Computed values

orthorhombic ordered In0.5Ga0.25Al0.25N (space group Amm2), neutral Al vacancy defect, 32-atom supercell by r2SCAN (remark: doubtful: the cell, or its vacuum, may be too small for this result) -> mean outward shift of the defect site's first shell of neighbours 0.664 Å, largest shift of a host atom 0.993 Å
BaCu6SeTe6 (space group P2), Sb substituting for Te (site 2 of 4), 1 in 12 by optB88-vdW (remark: doubtful: it includes the strain energy of another functional's geometry) -> substitution energy 0.69 eV
Hf6NiTe2 (space group P31m) by r2SCAN -> lattice constant a 7.606 Å, lattice constant c 3.665 Å
NaRuPb2O6 (space group P21/c), (001) surface, 12.1 Å film by r2SCAN -> work function 4.49 eV
LaNiGe3 (space group I4mm) by r2SCAN -> volume 18.8 Å³/atom
beta-silicon nitride, Cr-on-Si substitution, 1 out of 12 by BEEF-vdW -> net spin moment of the cell 2 μB, largest spin moment on one atom 1.823 μB
monoclinic AlWO4 (space group C2/m), Ta-on-Al substitution, 1 out of 6 by LDA (remark: doubtful: it includes the strain energy of another functional's geometry) -> substitution energy 1.78 eV
orthorhombic NiIrGe2 (space group Pmc21), neutral Ge vacancy defect (next to 2 Ge, 4 Ir and 2 Ni), 32-atom supercell by r2SCAN+SOC -> density of states within about 0.4 eV of the Fermi level 0.377 states/eV per atom